Simulation summary

DFT-r2SCAN predicts that orthorhombic InBiO₄ (space group #65) ((001) biaxial strain, ε = +1.5%) has a maximum first-shell bond length around oxygen of 2.216 Å and a lattice strain perpendicular to the (001) planes of -1.065 %.
DFT-HSE06 gives orthorhombic SnO₂ (space group #61) ((001) biaxial strain, ε = +1.5%) (remark: doubtful: the result may have an error that comes from the set-up or the analysis) a maximum first-shell bond length around oxygen of 2.574 Å.
DFT-HSE06 gives orthorhombic Sr₂SnO₄ (space group #64) a maximum first-shell bond length around oxygen of 2.051 Å.
r²SCAN+D3(BJ) predicts that triclinic CuSeO₃ (space group #2) (at p = 4 GPa) (remark: not the ground state) has a maximum first-shell bond length around oxygen of 1.985 Å and a relative change in volume ΔV/V_0 of -10.97 %.
r²SCAN+rVV10 gives monoclinic MoO₂I₂ (space group #15) (at p = 6 GPa) a maximum first-shell bond length around oxygen of 1.857 Å and a relative change in volume ΔV/V_0 of -10.75 %.
DFT-r2SCAN predicts that monoclinic SrLaO₄ (space group #8) has a maximum first-shell bond length around oxygen of 2.603 Å.
DFT-r2SCAN predicts that orthorhombic Hf₃CO₂ (space group #71) ((001) biaxial strain, ε = -1%) has a maximum first-shell bond length around oxygen of 2.424 Å and a lattice strain perpendicular to the (001) planes of 1.120 %.
DFT-HSE06 gives beta-PtO₂ (ε_[001] = -3%, uniaxial) a maximum first-shell bond length around oxygen of 1.992 Å and a ⟨ε_⊥⟩ of 0.966 %.
DFT-r2SCAN gives monoclinic CaAl₂O₄ (space group #11) (ε_[100] = -1.2%, uniaxial) a maximum first-shell bond length around oxygen of 1.978 Å and a ⟨ε_⊥⟩ of 0.206 %.
DFT-r2SCAN gives orthorhombic SnSiO₄ (space group #65) (at p = 5 GPa) a maximum first-shell bond length around oxygen of 2.268 Å and a relative change in volume ΔV/V_0 of -1.841 %.
DFT-r2SCAN predicts that CsKWO2F4 (space group Cm) has a maximum first-shell bond length around oxygen of 1.804 Å.
DFT-r2SCAN predicts that Sr2GeO4 (space group P21/m) (at 2 GPa) has a maximum first-shell bond length around oxygen of 1.762 Å and a relative change in volume ΔV/V_0 of -3.192 %.
DFT-HSE06 gives triclinic MgBi₄O₈ (space group #2) ((001) biaxial strain, ε = +1%) a maximum first-shell bond length around oxygen of 2.385 Å and a lattice strain perpendicular to the (001) planes of -0.663 %.
DFT-HSE06 gives monoclinic Y₂AlInO₆ (space group #8) ((100) biaxial strain, ε = -2%) a maximum first-shell bond length around oxygen of 2.329 Å and a lattice strain perpendicular to the (100) planes of 1.973 %.
DFT-PBEsol gives monoclinic Gd₂Si₂O₇ (space group #12) ((100) biaxial strain, ε = +0.75%) a maximum first-shell bond length around oxygen of 1.644 Å and a lattice strain perpendicular to the (100) planes of -0.655 %.
r²SCAN+rVV10 gives β-PbO (space group Pbcm) (-1% biaxial strain in the (100) plane) a maximum first-shell bond length around oxygen of 2.445 Å and a lattice strain perpendicular to the (100) planes of 0.561 %.